Rb2LiNp3S8 (P1) was studied in r2SCAN+rVV10 shifted to the HSE06 gap, where its refractive index n at 28° from [010] (λ = 589 nm) equals 2.02, its refractive index (589 nm, nearly ⊥ ab plane) equals 2.18 and its refractive index at 589 nm for light polarized at 3° to a equals 2.81. Na3PdSc3O8 (R-3m) was studied in r2SCAN, where its nearest-neighbour Pd–O distance equals 2.04 Å, its nearest-neighbour Sc–O distance equals 2.10 Å and its nearest-neighbour Na–O distance equals 2.41 Å. Within r2SCAN, Zr3Cu4Si4 (Immm) is found to have a cell volume per atom of 14.9 A^3/atom. K3Np2HfS6 (C2/m) was studied in r2SCAN+rVV10, where its net magnetic moment μ equals 0.00 μ_B/atom. Cu8ZnIn3 (R3m) was studied in r2SCAN, where its interband contribution to ε_2 at 0.5 eV equals 77, its interband contribution to ε_2 at 0.75 eV equals 16, its interband contribution to ε_2 at 1 eV equals 8.1, its interband contribution to ε_2 at 1.25 eV equals 22, its interband contribution to ε_2 at 1.5 eV equals 40 and its interband contribution to ε_2 at 2 eV equals 19. Within r2SCAN shifted to the HSE06 gap, K2NaInH6 (Fm-3m) is found to have a long-wavelength limit of the optical refractive index n_∞ of 1.81, an ε_∞ of 3.27, a refractive index at a wavelength of 589 nm of 1.86, an E_onset (direct absorption, α = 1/μm) of 4.41 eV, a calculated E_onset − E_g of 2.20 eV and an E_onset (direct absorption, α = 10/μm) of 5.42 eV. Within r2SCAN+rVV10, Ac3SbS6 (Cmc21) is found to have a V_zz at the Sb nucleus of -12.0 ×10²¹ V/m², a η_Q(Sb) of 0.52, a Sb quadrupolar coupling magnitude of 157 MHz and a highest NQR transition frequency for Sb of 45.0 MHz. RhPt6Al (P4/mmm) was studied in r2SCAN, where its average interband ε₂ between 800 and 2500 nm equals 57. Na2CuPdF8 (Cmmm) was studied in r2SCAN, where its net magnetic moment μ equals 0.00 μ_B/atom. Within r2SCAN+U, Rb2NaVOF5 (I4mm) is found to have an average electron effective mass of 18.00 m_e. Ni3RhAl4 (P4/mmm) was studied in r2SCAN, where its reflection dip wavelength λ_dip equals 560 nm and its dip reflectivity R_dip equals 38 %. Within r2SCAN+rVV10, Sr3La2YTe6 (C2/m) is found to have a C11 of 115 GPa, a C12 of 13.4 GPa, a C13 of 18.1 GPa, a C22 of 82.8 GPa, a C23 of 49.3 GPa and a C33 of 78.1 GPa. Within r2SCAN, BaPd2In2 (C2/m) is found to have an average Ba Bader charge of 1.30 e, an average Pd Bader charge of -0.79 e and an average In Bader charge of 0.15 e. Y4SnN3 (P63/mmc) was studied in r2SCAN, where its Y 4d partial density of states at the Fermi level per eV per Y atom equals 0.24, its Sn 5s partial density of states at the Fermi level per eV per Sn atom equals 0.017, its Sn 5p partial density of states at the Fermi level per eV per Sn atom equals 0.21 and its N 2p partial density of states at the Fermi level per eV per N atom equals 0.019. Within r2SCAN, Ti6PdSb2 (P-62m) is found to have a V_zz at the Pd nucleus of 15.3 ×10²¹ V/m², a η_Q(Pd) of 0.00, a Pd quadrupolar coupling magnitude of 245 MHz, a highest NQR transition frequency for Pd of 73.4 MHz, a V_zz at the Sb nucleus of 6.55 ×10²¹ V/m² and a η_Q(Sb) of 0.00. Within r2SCAN, MgZn3 (Pmmn) is found to have an interband contribution to ε_2 at 0.5 eV of 71, an interband contribution to ε_2 at 0.75 eV of 68, an interband contribution to ε_2 at 1 eV of 42, an interband contribution to ε_2 at 1.25 eV of 35, an interband contribution to ε_2 at 1.5 eV of 37 and an interband contribution to ε_2 at 2 eV of 36. Within r2SCAN+rVV10, CoTe2 (cobalt ditelluride) (P63mc) is found to have an intensity reflection coefficient at 450 nm of 43 %, an intensity reflection coefficient at 550 nm of 50 %, an intensity reflection coefficient at 633 nm of 47 % and an intensity reflection coefficient at 650 nm of 47 %. K3LiAuO4 (C2/c) was studied in r2SCAN, where its K 3p orbital occupancy per atom equals 5.9, its barycentre of the filled part of the K 3p band referenced to the Fermi energy equals -12.72 eV, its Au 5d orbital occupancy per atom equals 8.6, its barycentre of the filled part of the Au 5d band referenced to the Fermi energy equals -4.72 eV, its O 2p orbital occupancy per atom equals 5.1 and its barycentre of the filled part of the O 2p band referenced to the Fermi energy equals -1.82 eV. Within r2SCAN, ZnGe2P (Pmm2) is found to have a ρλ product along the least favorable axis of 68.7 ×10⁻¹⁶ Ω m². LaRhAsO (P4/nmm) was studied in r2SCAN, where its average interband ε₂ between 800 and 2500 nm equals 5.9. CaFe2Ti2(PO4)6 (R3) was studied in r2SCAN+U, where its average Bader volume per Ca atom equals 13.0 Å3, its average Bader volume per Fe atom equals 7.0 Å3, its average Bader volume per Ti atom equals 6.7 Å3, its average Bader volume per P atom equals 2.8 Å3 and its average Bader volume per O atom equals 15.4 Å3. Within r2SCAN+rVV10 shifted to the HSE06 gap, C12H8CdI2N4O (P21) is found to have a long-wavelength limit of the optical refractive index n_∞ of 1.87, an ε_∞ of 3.48, a refractive index at a wavelength of 589 nm of 1.95, a long-wavelength birefringence of 0.318, a birefringence Δn at 589 nm of 0.384 and a ν_d of 12. Within r2SCAN+rVV10, maslovite (BiPtTe) is found to have an average Bi Bader charge of 0.66 e, an average Pt Bader charge of -0.65 e and an average Te Bader charge of -0.01 e. KBa2InI6 (R3) was studied in r2SCAN+rVV10, where its In quadrupolar coupling magnitude equals 14.5 MHz and its highest NQR transition frequency for In equals 2.42 MHz. PaHBr2 (P63/mmc) was studied in r2SCAN+rVV10, where its CIE L* equals 35, its CIELAB a* (+ red, − green) equals 3, its b* value equals -11 and its C*_ab equals 11. CaCu3Zn2 (P6/mmm) was studied in r2SCAN, where its plasma frequency ω_p equals 6.91 eV, its r.m.s. Fermi speed equals 9.02 ×10⁵ m/s, its resistivity–mean free path product (ρλ) equals 9.84 ×10⁻¹⁶ Ω m², its plasma frequency along the direction where it is lowest equals 5.95 eV, its maximum Drude plasma frequency equals 8.50 eV and its figure of merit ρλ along the optimal transport axis equals 6.90 ×10⁻¹⁶ Ω m². Within r2SCAN, NaPTeO5 (P-1) is found to have a band-gap shift per unit pressure of -38.0 meV/GPa, a calculated derivative of the band gap with respect to ln V of 1.13 eV and a modulus of hydrostatic compression of 29.8 GPa. Sm2Cr2C3 (C2/m) was studied in r2SCAN, where its ρλ product along the least favorable axis equals 56.0 ×10⁻¹⁶ Ω m². Within r2SCAN, Nb3NiAl3Si2 (P-62m) is found to have an average Bader volume per Nb atom of 15.4 Å3, an average Bader volume per Ni atom of 21.9 Å3, an average Bader volume per Al atom of 7.0 Å3 and an average Bader volume per Si atom of 21.3 Å3. Cr2PdAu6 (C2/m) was studied in r2SCAN, where its shear modulus G equals 40.8 GPa, its modulus of elasticity in tension equals 112 GPa, its Poisson's ratio (μ) equals 0.37, its ρ_calc equals 15.4 g cm⁻³, its modulus of hydrostatic compression equals 144 GPa and its A_U equals 0.71. La8Zn2Al (C2/m) was studied in r2SCAN, where its V_zz at the Zn nucleus equals -2.70 ×10²¹ V/m², its η_Q(Zn) equals 0.23, its Zn quadrupolar coupling magnitude equals 7.95 MHz, its highest NQR transition frequency for Zn equals 2.36 MHz, its V_zz at the Al nucleus equals -1.45 ×10²¹ V/m² and its η_Q(Al) equals 0.58. SrCoPuO5 (C2/c) was studied in HSE06, where its calculated band-gap energy equals 1.77 eV.